Compound & System & Method & Remark & Shortest O-Ta bond length between adsorbate and surface [Å] & Largest Δr(O–O) upon adsorption [Å] \\
\hline
O3(ads) on bare cubic-phase TaN(100), distorted & not dissociated, surface concentration 0.65E14 cm-2 & r2SCAN+rVV10 & the thin slab distorts; the surface is metastable, as it has a lower form; at best metastable, as a reacted form is lower in r2SCAN+rVV10 & 1.94 & 0.196 \\